Compound	Space group	Case	Method	Electron affinity [eV]
Hg3S2Te (11-20) surface	#156	4.4 Å film	PBE+D3(BJ)	4.07